First-principles data

* diamond cubic Si [Fd-3m], Au on Si's site, charge +1, spin 1, about Cs symmetry, nucleus: Si with 4 Si at 2.34 to 2.36 Å, 3.88 Å from the atom with the most spin, mean of 2 alike: DFT-HSE06 (remark: the ground state is unsure; the isotropic part lacks core polarization) isotropic part of the ²⁹Si hyperfine tensor -4.70 MHz, ²⁹Si anisotropic HFCC A_aniso (A∥ = A_iso + 2A_aniso) -2.09 MHz